Simulation summary

Q: What does HISS give for a Ge-for-N substitution in AlN (aluminum nitride) (net spin moment: 3 μB for charge +2, 2 μB for charge +1) (remark: such values missed their lab check)?
A: The emission linewidth at 0 K for electron capture by the +2 charge state is 0.52 eV and the FWHM at 0 K of the luminescence from hole capture by a centre of charge +1 is 0.50 eV.

Q: What does DD-r2SCAN give for F on O's site next to a vacancy of O in monoclinic HfO2 in P21/c (on the O site with 4 Hf neighbours at a mean 2.20 Å and the O site with 3 Hf neighbours at a mean 2.08 Å, net spin 1 μB at charge +2 and 0 μB at charge +1, in a metastable form at charge +2) (remark: the pair isn't bound at some charges)?
A: The transition level ε(+2/+1) measured from the VBM is 3.92 eV and the transition level ε(+2/+1) measured down from the CBM is 2.66 eV.

Q: What does rev-vdW-DF2 give for Si₂H₆(ads) on Ru(0001) with an initial acetylacetonate coverage of 1.9 per nm² (1.59 nm² cell, acac: acetylacetonate) (remark: an adsorbate has partly split; it may split as it lands)?
A: The net Bader charge of the adsorbate is 0.51 e, the Δφ on adsorption is -0.15 eV and the maximum harmonic vibrational wavenumber of the adsorbate is 2113 cm-1.

Task: estimate the r2SCAN+rVV10//rev-vdW-DF2 result for the reaction SiH₄* + Br* → SiH₃* + HBr* on Si-terminated C54-TiSi₂(111) (remark: the same calculation in rev-vdW-DF2 missed its lab check; a pose with a barely broken bond is lower).
Answer: ΔE‡ from the separately adsorbed reactants 0.92 eV

Q: What does HSE06 ΔSCF on r2SCAN+rVV10 geometries give for a C atom (in C3H9Si; bonded to 3 H and Si; one of 3 alike) of the adsorbed product of the step Si-H* + SiMe3(NMe2) → Si-SiMe3* + HNMe2 on (2×1)-reconstructed Si₀.₅Ge₀.₅(100) with each dimer atom capped by a single H (surface coverage 0.82 nm⁻²) (remark: not checked against measurements; one random arrangement of the alloy; the product may have lower forms)?
A: The binding-energy offset of the C 1s XPS peak from that of C bonded to 3 H and one Si in gas-phase N-(trimethylsilyl)dimethylamine is -0.97 eV.

Q: What does r2SCAN+rVV10//rev-vdW-DF2 give for CHCCHCHCCHO on W(110) (remark: the same calculation in rev-vdW-DF2 missed its lab check)?
A: The formation energy taking CH₄(g), H₂O(g) and H₂(g) as reference states is 3.64 eV.

Task: estimate the rev-vdW-DF2//r2SCAN+rVV10 result for the reaction O-H* + SiH(NMe2)3 → O-SiH(NMe2)2* + HNMe2 (first ligand exchange) on amorphous SiO₂ with an areal OH density of 4.1 groups/nm² (1.45 nm² supercell) (remark: not checked against measurements; one patch of a glass that a learned potential made).
Answer: E_ads before reaction (negative = bound) -1.20 eV, reaction energy ΔE, separated reactants → separated products -0.92 eV, ΔE_rxn from the separated reactants to the separated products, at the most favourable site found -1.33 eV, energy change from separated reactants to products still adsorbed on the surface -1.13 eV and energy of desorption of the gaseous product 0.21 eV

Q: What does DFT-LDA give for a (111) superlattice of perovskite SrTiO3 and CaHfO3 (3 and 1 cation planes in turn, stress-free, space group R3, pseudocubic axes a ≤ b ≤ c) (remark: not checked against measurements; the cell is polar, so this may be a frozen ferroelectric's response; omits the quantum motion that keeps real SrTiO3 non-polar)?
A: The ionic polarisation (point-charge model, formal valences) is 20.0 μC cm⁻².

Task: estimate the r2SCAN+rVV10 result for the etch step (*Si)(*SiF)2SiF + H2O(g) → (*Si)(*SiF)SiF(OH) + *SiHF (H2O breaking the Si-Si chain bond) on F-terminated Si(110) (one F per surface Si atom) (cell area 1.25 nm²).
Answer: length of the newly formed Si–O bond in the product 1.65 Å and length of the newly formed Si–H bond in the product 1.51 Å

Task: estimate the PBEsol on rescaled r2SCAN geometries result for a free-standing 1.55 nm diameter [111] nanowire of RhAl in Pm-3m (74 atoms per repeat, as Al37Rh37) (remark: not checked against measurements).
Answer: energy per atom relative to the bulk crystal at 0 K 0.495 eV/atom and surface excess energy based on nominal area at 0 K 2.34 J/m²

Q: What does HSE06 on r2SCAN geometries give for an O atom (bonded to 1 In and 3 Zn; 3.44 Å from the defect) at an O vacancy (charge 0; the missing O was bonded to 1 In and 4 Zn; nearest metals Zn at 1.7 Å, Zn at 1.7 Å, In at 2.3 Å, Zn at 2.3 Å and Zn at 2.4 Å) in amorphous In-Zn oxide (In:Zn = 1:5) (remark: such values missed their lab check; a learned potential made the glass; it may ionize in a larger cell)?
A: The C_Q (e²qQ/h) of ¹⁷O is 1.52 MHz.

Q: What does rev-vdW-DF2 give for Al(C₂H₅)₂Cl adsorbate on Al₃Ti(110), Al-terminated (remark: this method missed its lab check; some starts fell apart, so it may be short-lived)?
A: The surface binding energy of the adsorbate, Eb (negative if bound) is -1.27 eV and the reaction energy to form it from solid aluminum and gaseous CH₄, HCl and H₂ is 0.46 eV.

Task: estimate the r2SCAN meta-GGA result for Ti migration by the interstitial mechanism in β-Si3N4 in P63/m (path: the lowest for long-range travel along one line, charge +2) (remark: the supercell may bias an open shell's anisotropy; not checked against measurements).
Answer: ∂Em/∂ε_biax in the (001) plane, tensile strain positive -38 meV/%, lower limit over orientations of the slope of hopping barrier versus tensile strain, uniaxial loading along [100] -80 meV/% and max. dE_m/dε over orientations (uniaxial stress ∥ [100], tensile ε > 0) 42 meV/%

Task: estimate the r2SCAN meta-GGA result for an In atom (with a share of the trapped electrons; neighbours O at 2.32, 2.33, 2.38, 2.43 and 2.61 Å; nearest metal In at 3.11 Å; 3.54 Å from the defect) at interstitial H (charge -1; as a hydroxyl; nearest metals Ga at 2.5 Å, In at 2.6 Å, Ga at 2.7 Å, In at 2.7 Å and In at 3.5 Å) in amorphous InGaO_x (In/Ga = 1/2) (remark: not checked against measurements; a learned potential made the glass; metals trap two of the electrons, and in HSE06 such forms are almost never as stable as charge +1; includes a lasting rearrangement of the glass; without the cell's charged background, about 0.2 eV higher per unit of positive charge; with the core hole its sign may differ).
Answer: initial-state contribution to the In 1s binding energy shift from the average over In atoms in the defect-free film 0.28 eV and initial-state chemical shift of the In 1s XPS binding energy from the same atom's defect-free value -0.05 eV

Task: estimate the r2SCAN+rVV10 result for an O atom (in C6H17N2OZr; bonded to H and Zr, and to Zn of the surface; accepting an H bond from O, donating an H bond to O) of the adsorbed product of the step O-Zr(NEtMe)3* + H2O → O-Zr(NEtMe)2(OH)* + HNEtMe (earlier: Zr(NEtMe)4 binds at O-H and loses NEtMe as HNEtMe) on amorphous InGaZnO4 with 6.9 OH per nm² (coverage 0.86 per nm²) (remark: one small patch, and a learned potential made the glass; the surface is metastable, as it has a lower form; the product may have lower forms).
Answer: O–H bond length 1.00 Å, O–Zr bond length 2.14 Å, O–Zn bond length to the surface 1.97 Å, d(H···A) of the H-bond accepted from O 1.87 Å, r(H···O) as hydrogen-bond donor 1.58 Å and vertical position with respect to the top non-H surface atom prior to adsorption -1.6 Å

Task: estimate the HSE06 on r2SCAN geometries result for 3C-SiC (F-43m) with Te on 3.7% of the C sites (1.8×10²¹ cm⁻³) (periodic array of neutral dopants, at the undoped r2SCAN lattice, no spin-orbit coupling) (remark: not checked against measurements).
Answer: ΔE_VBM (doped minus undoped, host cores aligned) 0.223 eV, Bloch character retained by the valence band edge 67 %, fraction of the valence band edge state on tellurium 24 %, energy shift of the bottom of the conduction band on doping, with the cores of the host atoms lined up -0.438 eV, fraction of spectral weight preserved at the conduction band edge 92 % and Te share of the CB edge 4.9 %

Task: estimate the GGA-PBEsol result for randomly placed Ta atoms on Si sites in Ta2Si in I4/mcm (6.2 per 100 lattice sites, or 19% of the Si sites) (remark: many defects may have changed form on relaxing).
Answer: typical Si–Si NN distance 2.52 Å, typical separation of Si from its nearest Ta neighbour 2.60 Å and typical Ta–Ta NN distance 2.75 Å

Task: estimate the scalar-relativistic r2SCAN result for the isolated neutral Pd–Bi diatomic system (lowest unrestricted SCF solution located).
Answer: ⟨S²⟩(R = 0.4 Å) 0.76, ⟨S²⟩(R = 0.45 Å) 0.75, ⟨S²⟩(R = 0.5 Å) 0.75, ⟨S²⟩(R = 0.6 Å) 1.76, ⟨S²⟩(R = 0.7 Å) 0.76 and ⟨S²⟩(R = 0.8 Å) 0.75

Task: estimate the PBE0-D3(BJ)//ωB97X-D3(BJ) result for the loss of H⁻ from SiHFI on gas-phase electron attachment to leave neutral SiFI (remark: not checked against measurements).
Answer: 0 K thermochemical limit for the reaction 1.43 eV

Q: What does optB88-vdW//r2SCAN+rVV10 give for the reaction Si(nBu)(OH)3 → Si(nBu)(OH)2* + OH* (Si(nBu)(OH)3 = butyltrihydroxysilane) on bare TiN(100) (1.16 nm² cell) (remark: not checked against measurements)?
A: The final-state energy with products adsorbed, relative to reactants at infinite separation is -1.44 eV.

Q: What does scalar-relativistic LDA give for the isolated neutral O–Ba diatomic system (lowest state identified, atoms colliding head-on, vs. initial relative kinetic energy) (remark: not checked against measurements)?
A: The apsis of the collision at 1000 eV is 0.4755 Å and the apsis of the collision at 3000 eV is 0.3112 Å.

Q: What does HSE06 hybrid DFT give for Nb replacing Hf in the TiN(001)/m-HfO₂(010)/TiN(001) MIM stack (interface 1, m-HfO₂ side, 3.1 Å from the electrode's surface plane, site bonded to 7 O, 9.4×10¹³ /cm²) (remark: one site in one model; includes another atom's leaving its site; includes a wider rearrangement of the stack; a hybrid's energy for a metal is a doubtful reference; not checked against measurements)?
A: The formation energy at the electrode's Fermi level (against bcc Nb and hcp Hf) is 2.93 eV.

Q: What does ωB97X-D3(BJ) give for gaseous CoF(NH2)⁻ (triplet, anion of: amidofluorocobalt)?
A: The cobalt–fluorine distance is 1.834 Å, the cobalt–nitrogen distance is 1.878 Å and the angle between the Co–F and Co–N bonds is 175 degrees.

Q: What does scalar-relativistic Hartree-Fock give for an isolated pair of neutral K and Bi atoms (lowest electronic state found, relative to the separate atoms) (remark: not checked against measurements)?
A: The interatomic potential energy U(r) at r = 0.3 Å is 9077.4 eV, the interatomic potential energy U(r) at r = 0.35 Å is 6129.5 eV, the interatomic potential energy U(r) at r = 0.4 Å is 4249.1 eV, the interatomic potential energy U(r) at r = 0.45 Å is 3024.4 eV, the interatomic potential energy U(r) at r = 0.5 Å is 2218.4 eV and the interatomic potential energy U(r) at r = 0.6 Å is 1275.9 eV.

Q: What does r2SCAN meta-GGA give for carbon substituting for silicon at the Σ5 (310)[001] symmetric tilt grain boundary in fluorite CoSi₂ (most compressed Si substitutional site, solute coverage 1/0.89 nm⁻²) (remark: not checked against measurements)?
A: The ΔE_seg from a substitutional site in bulk CoSi₂ (negative = attractive) is -0.75 eV.

Q: What does r2SCAN meta-GGA give for an interstitial Fe atom in 4H-silicon carbide in P6₃mc (4H phase, charge q = 0, 2 unpaired spins) (remark: rough, as an atom is too loosely held to be harmonic)?
A: The smallest eigenvalue of the on-site force-constant matrix of Fe is 11.6 eV/Å², the on-site IFC of Fe (intermediate axis) is 22.2 eV/Å² and the maximum principal value of the onsite force-constant tensor Φii of the iron atom is 24.2 eV/Å².

Q: What does ωB97X-D3(BJ) give for gaseous Ti(NMe2)⁺ (triplet, cation of: (dimethylamido)titanium)?
A: The zero-point vibrational energy (ZPVE) is 2.222 eV.

Task: estimate the PBEsol on rescaled r2SCAN geometries result for cleavage through a sheet of Si on Cu sites in the (111) plane of Cu in Fm-3m (4.52 Si per nm² or 1 per 4 primitive cells of the plane, neutral cell, cut between atomic planes 2.06 Å apart) (remark: the same calculation in r2SCAN missed its lab check).
Answer: change in relaxed work of separation per Si atom (bulk-to-surface segregation energy, negative if embrittling) -0.42 eV and relaxed (W_sep − W_sep,pure)/W_sep,pure -9.4 %

Q: What does RPBE-D3//r2SCAN+rVV10 give for adsorption system of SF₄ on hydroxylated Al₂O₃(0001) (α phase), 15.3 bridging OH nm^-2 (molecular adsorption, coverage 0.73 nm⁻²) (remark: not checked against measurements)?
A: The adsorption energy, negative when adsorption is favourable is -0.71 eV.

Task: estimate the r2SCAN meta-GGA result for rhodium interstitial in hydrogenated SiCN glass, 39 at.% hydrogen (total cell charge +1, mean over cells of the lowest-energy site) (remark: this method missed its lab check; the glass is a bond-switching model).
Answer: dNN of Rh 1.55 Å

Q: What does HSE06 hybrid DFT give for wurtzite GaN doped with Ge (18.8% of cation sites), charge-compensated by cation vacancies (6.25% of cation sites) (fully relaxed, single Ga₃₆Ge₉N₄₈ SQS, single domain) (remark: not checked against measurements)?
A: The piezoelectric constant e33 is 0.76 C/m2, the piezoelectric constant e31 is -0.41 C/m2, the piezoelectric constant e15 is -0.28 C/m2 and the e31,f piezoelectric coefficient of a substrate-clamped film is -0.59 C/m2.

Task: estimate the ωB97M-V//ωB97X-D3(BJ) result for gaseous CuH (name: copper monohydride).
Answer: Cu 3d weight in the hole orbital created by vertical ionization 37 %, Cu 4s weight in the hole orbital created by vertical ionization 34 %, H 1s weight in the hole orbital created by vertical ionization 26 % and r.m.s. radius of the orbital that loses an electron on vertical ionisation 1.3 Å